With mBEEF, we obtain for CsLiS (space group R-3m) a calculated minimum direct band gap of 1.796 eV.
Calculations on B2 NiMn (space group Pm-3m) (+4.5% uniaxial strain along [001]) with BLYP (remark: without LO-TO splitting) yield a highest Γ-point phonon frequency of 215 1/cm.
Calculations on InSCl (space group P21/m) with r2SCAN+D3(BJ) yield a lowest zone-centre optic mode frequency (negative when imaginary) of 43.76 1/cm.
Calculations on AsP (space group P-3m1) (at 2 GPa) with rVV10 yield a DOS within ~0.2 eV of E_F of 0.165 states/eV per atom and an avg. Fermi velocity v_F of 7.082 10⁵ m/s.
With rev-vdW-DF2, we obtain for Ti6HfNb2In3 (space group Cmmm) (biaxial ε_∥ = -2.4%, (001) plane) a DOS within ~0.4 eV of E_F of 1.149 states/eV per atom.
Calculations on Ta2Pt (space group I4/mcm) with PET-OMat-S (machine-learned potential) yield a lowest zone-centre optic mode frequency (negative when imaginary) of 73.00 1/cm.
With EAM (force field), we obtain for Zr2AgAl (space group P4/mmm) (+1% uniaxial strain along [110]) a lowest zone-centre optic mode frequency (negative when imaginary) of 78.56 1/cm.
With HSE06, we obtain for Hf2SnO6 (space group P-31m) (remark: doubtful: two programs disagree under PBEsol) a heat of formation of -2.82 eV per atom.